Simulation summary

Task: estimate the HSE06 hybrid DFT result for Ge substituting for Sn in BaAu2AlSn (space group Cmme) (1 in 6).
Answer: substitution energy 0.5 eV

Task: estimate the HSE06 hybrid DFT result for hexagonal Ti2TaZn6 (10-10) (space group P6/mmm) (12.6 Å film).
Answer: work function 4.5 eV

Task: estimate the BEEF-vdW result for the (101) surface of Ta4GeSi (space group P4/mcc) (3.9 Å film).
Answer: density of states within about 0.2 eV of the Fermi level 0.853 states/eV per atom

Q: What does HSE06 hybrid DFT give for trigonal Ba2Zn6In (space group P-3m1)?
A: The energy of formation is -0.2 eV/atom.

Task: estimate the rev-vdW-DF2 result for tetragonal Au4Cu4Ge (001) (space group I4/mmm) (3.8 Å film) (remark: doubtful).
Answer: density of states within about 0.2 eV of the Fermi level 0.444 states/eV per atom

Task: estimate the DFT-LDA result for the (101) surface of theta-Al2Cu (space group I4/mcm) (3.8 Å film).
Answer: work function 4.6 eV

Q: What does M05 give for Se substituting for Te in ScAgTe2 (space group P-3m1) (12.5% Se)?
A: The calculated widest gap near the Fermi level is 1.625 eV and the calculated gap between filled and empty levels is 1.625 eV.

Task: estimate the DFT (PBEsol) result for substitutional Sn on the vanadium site (Sn_V) in CsCl-type VRu (1 in 16).
Answer: substitution energy 0.2 eV

Q: What does r2SCAN+rVV10 give for orthorhombic Fe2Pt3Ni3 (space group Pmmm)?
A: The density of states within about 0.4 eV of the Fermi level is 0.615 states/eV per atom, the spin polarisation near the Fermi level is -58.50 % and the largest spin moment on one atom is 3.436 μB.

Task: estimate the SevenNet-0 (machine-learned potential) result for Rb2NiSb2 (space group Cmcm).
Answer: energy of formation -0.3 eV/atom

Task: estimate the r2SCAN meta-GGA result for monoclinic Sc6ZnSe5 (space group C2/m).
Answer: energy of formation -1.6 eV/atom

Q: What does DFT (PBEsol) give for monoclinic Ba2RuO2Se2 (010) (space group C2/m) (4.0 Å film)?
A: The electron affinity is 3.1 eV.

Task: estimate the r2SCAN meta-GGA result for tetragonal Ga2AlNP2 (100) (space group I-4m2) (7.3 Å film).
Answer: calculated smallest direct gap 1.002 eV

Task: estimate the r2SCAN+rVV10 result for trigonal SrSbAsO6 (11-20) (space group P312) (7.7 Å film).
Answer: electron affinity 4.6 eV

Task: estimate the HSE12s result for the (010) surface of Pd4BiAs3 (space group Imm2) (18.0 Å film).
Answer: work function 5.1 eV

Q: What does PBEsol+DMFT give for substitutional S on the Te site (S_Te) in trigonal Zr6RuTe2 (space group P31m) (1 in 6)?
A: The largest lasting moment of a d shell in the paramagnet is 0.067 μB and the largest instantaneous moment of a d shell is 1.515 μB.